At the r2SCAN on HSE06 geometries level, Pd on Zn's site in wurtzite ZnO [P63mc] (charge 0, spin 1, about Cs symmetry, nucleus: Pd with 4 O at 2.12 to 2.14 Å, part of the defect and with the most spin) (remark: transition-metal guests' couplings missed their lab check; the orbital term is left out, and may be large) shows an isotropic hyperfine constant a_iso of palladium-105 of 90.8 MHz and an axial term (A∥ − a)/2 of the hyperfine interaction with the palladium-105 nucleus of -6.12 MHz.